DFT results

Task: estimate the r2SCAN result for LiWS$_2$ (F$\bar{4}$3m).
Answer: K$_0$ 103 GPa

Task: estimate the r2SCAN+rVV10 result for Tl$_2$PbCdTe$_4$ (I$\bar{4}$2m).
Answer: K$_0$ 26 GPa

Task: estimate the r2SCAN result for Cr3Ge (Pm-3n).
Answer: K$_0$ 74 GPa

Q: What does r2SCAN give for GdYb$_2$SnN (P4/mmm)?
A: The K$_0$ is 80 GPa.

Task: estimate the r2SCAN+rVV10 result for TlAl$_2$AsO$_6$ (P312).
Answer: K$_0$ 84 GPa

Q: What does r2SCAN+rVV10 give for CaCuBi (P6$_3$/mmc) (treated as non-magnetic)?
A: The K$_0$ is 53 GPa.

Q: What does r2SCAN give for LaEuNi$_4$P$_4$ (P4/mmm)?
A: The K$_0$ is 111 GPa.

Q: What does r2SCAN+rVV10 give for Cs$_2$BeSiO$_4$ (F$\bar{4}$3m)?
A: The K$_0$ is 110 GPa.

Q: What does r2SCAN+rVV10 give for RbAlF$_4$ (Cmcm)?
A: The K$_0$ is 41 GPa.

Task: estimate the r2SCAN+rVV10 result for moctezumite (PbUTe$_2$O$_8$).
Answer: K$_0$ 43 GPa

Task: estimate the r2SCAN result for Na$_3$NbO$_4$ (P2$_1$).
Answer: K$_0$ 40 GPa

Q: What does PBE give for orthorhombic SmCrO$_3$?
A: The K$_0$ is 182 GPa.